Calculated properties

formula; case; functional; remark; result
amorphous SiO2 with 4.1 OH per nm²; "reaction CH3O3S* + H2O → MeSO3H + OH* at a full inhibitor layer of methanesulfonic acid (bound by MeSO3H + OH* → CH3SO3* + H2O; 3.4 per nm²), 1.45 nm² cell"; r2SCAN+rVV10; "this method missed its lab check on layers' densities and losses; one patch of a glass that a learned potential made; the slab has a lower form"; "barrier height measured from the adsorbed state 0.90 eV; transition-state energy relative to the separated reactants 0.30 eV; ΔE, separated reactants → adsorbed products -0.33 eV; E(separated products) − E(separated reactants) 0.47 eV; reaction energy including product desorption, relative to the separated reactants, with the surface annealed 0.24 eV; energy cost of desorbing the volatile by-product 0.80 eV"
otherwise clean Si₀.₅Ge₀.₅(001)(2×1) of an unrelaxed epilayer lattice-locked to silicon, −2.0% biaxial strain; "reaction CH2* → CH* + H* (decomposition of an adsorbed fragment; the group's H moves to a surface Si atom that is two bonds from its site) bridging the two atoms of one dimer (Si and Si), surface supercell of 2.36 nm²"; r2SCAN+rVV10; "this method missed its lab check on barriers; one random arrangement of the alloy"; "forward reaction barrier, Ea,fwd 2.31 eV; activation energy of the reverse reaction 1.91 eV"
clean strained-Si (001) surface (2×1, −3.0% in-plane strain); reaction AsH3(g) → AsH2* + H* (dissociative adsorption) at the two atoms of one dimer (bare Si and bare Si), surface supercell of 2.22 nm²; HSE06-D3(BJ)//r2SCAN+rVV10; r2SCAN+rVV10 missed its lab check on barriers; "ΔE‡ (from the adsorbed state) 0.73 eV; transition-state energy relative to the separated reactants -0.52 eV; activation energy of the reverse reaction 2.04 eV"
amorphous Al2O3 with 7.2 OH per nm²; "reaction [C5H7O2]* + Mo(NtBu)2(NMe2)2 → NMe2* + [C5H7O2]Mo(NtBu)2(NMe2)* (Mo(NtBu)2(NMe2)2 = bis(tert-butylimido)bis(dimethylamido)molybdenum) at a full inhibitor layer of acetylacetone (enol) (bound by Hacac + OH* → C5H7O2* + H2O; 3.6 per nm²), less one molecule per cell,, 1.11 nm² cell"; rev-vdW-DF2//r2SCAN+rVV10; "not checked against measurements; a lower path may exist; crowded by its periodic images; one patch of a glass that a learned potential made; the slab has a lower form"; barrier height measured from the adsorbed state 2.77 eV